antifluorite dimagnesium carbide; SevenNet-l3i5 (machine-learned potential); ΔEf: 0.11 eV atom⁻¹